First-principles data

crystal & symmetry & method & result & experiment \\
\hline
Ag$_2$K$_2$BH$_4$ & R3m & r2SCAN+rVV10 & transparency bandwidth above the lowest plasmon energy 0.15 eV; photon-energy span of the hyperbolic band 0.84 eV; chroma C* 7; CIE L* 71; a* 0.00; b* 7 & - \\
VSe$_2$ (vanadium selenide) & P$\bar{3}$m1 & DFT (PBEsol) & average volume per atom 19 Å^3/atom & - \\
AlSbO$_3$ & R3m & r2SCAN+rVV10 & D$_{calc}$ 5.80 g/cm³; cohesive energy of the solid 5.32 eV per atom & - \\
TaNbTe$_6$ (tantalum niobium telluride) & Pm & r2SCAN+rVV10 & E$_{form}$ -0.3 eV per atom & - \\
NaLaO$_2$ (sodium lanthanum oxide) & I4$_1$/amd & G0W0@r2SCAN & minimum direct gap from r²SCAN-based G₀W₀ 5.19 eV; ΔE$_g$ (direct minus fundamental, G0W0 from r²SCAN) 0.00 eV & - \\
HgVO3 & P-1 & r2SCAN+rVV10 & splitting between the top two valence bands at the VBM 1.11 eV; smallest vertical gap to the next band up among states near the conduction band edge 0.30 eV; minimum splitting between the top two valence bands near the VBM 0.88 eV & - \\
CoAl$_3$O$_6$ (cobalt aluminum oxide) & R3 & r2SCAN meta-GGA & magnetic moment 0.0 μB per atom & - \\
Ga$_2$S$_3$ (gallium sulfide) & Imm2 & r2SCAN+rVV10 & D$_{calc}$ 3.65 g/cm³; formation energy with respect to competing phases -33 meV atom⁻¹; cohesive energy of the solid 3.87 eV per atom & Ga2S3 (Cc): density = 3.75 g/cm³, cohesive energy = 3.92 eV per atom (heats of formation) \\